First-principles data

LaY7O12 (I212121, #24); DFT (r2SCAN); powder d 0.29 pm/V; largest d with pump and harmonic polarised alike 0.40 pm/V; Miller ratio 0.013 pm/V
KGdTe4 (P4/nbm, #125); r2SCAN+rVV10 (remark: without LO-TO splitting); top optical phonon 181 cm-1
LiMg4Os2H13 (P63/mmc); DFT (r2SCAN); static permittivity 15.5
La4Co3MnO12 (P-1); r2SCAN+U; highest phonon frequency 643 cm-1; mean phonon frequency 310 cm-1; Debye temperature of the mean phonon frequency 595 K; widest phonon gap 0 cm-1; zero point energy 57.7 meV/atom; isochoric specific heat at 298 K 0.414 J/(g K)